Computed values

* a-Ta₀.₅Zr₀.₃₄Hf₀.₁₆O₂.₂₅: r2SCAN with HSE06's shift (remark: a learned potential made the glass) computed Tauc optical gap 4.74 eV, optical constant n at 633 nm 2.125
* a-Zr₀.₄₉Hf₀.₂₈Ta₀.₂₃O₂.₁₁₅: r2SCAN with HSE06's shift (remark: a learned potential made the glass) computed Tauc optical gap 4.85 eV, optical constant n at 633 nm 2.165
* a-Hf₀.₈₅Al₀.₁₅O₁.₉₂₅: r2SCAN with HSE06's shift (remark: a learned potential made the glass) computed Tauc optical gap 5.53 eV, optical constant n at 633 nm 2.042
* a-Al₀.₇₄Ta₀.₁₄Ti₀.₁₂O₁.₇: r2SCAN with HSE06's shift (remark: a learned potential made the glass) computed Tauc optical gap 4.55 eV, optical constant n at 633 nm 1.834